{"compound": "tristrontium dibismuthide", "space_group": "R-3", "method": "r²SCAN", "theoretical band gap [eV]": 0.0}
{"compound": "W3In", "space_group": "P4/mmm", "method": "r²SCAN", "theoretical band gap [eV]": 0.0}
{"compound": "Sc4CoRu3C8", "space_group": "I-42m", "system": "at 1.5 GPa", "method": "HSE06", "theoretical band gap [eV]": 0.0}
{"compound": "CH6N3O4Re", "space_group": "P-1", "system": "pressurized to 6 GPa", "method": "LDA", "theoretical band gap [eV]": 2.9}